Computed values

According to HSE06 ΔSCF on r²SCAN geometries, a Zn atom (neighbours O at 1.93, 1.94 and 2.06 Å; H at 1.74 Å; nearest metal Zn at 2.85 Å; 1.74 Å from the defect) at interstitial H (charge -1; as H on metal; nearest metals Zn at 1.7 Å, In at 1.9 Å, Zn at 2.8 Å, Zn at 3.0 Å and Zn at 3.4 Å) in a-In-Zn-O (cation ratio In:Zn = 2:1) (remark: not checked against measurements; a learned potential made the glass; usually not the lowest form at this charge; includes a lasting rearrangement of the glass; without the cell's charged background, about 0.2 eV higher per unit of positive charge) has a Zn 2p core-level binding energy shift relative to the Zn average in the defect-free film of 0.44 eV.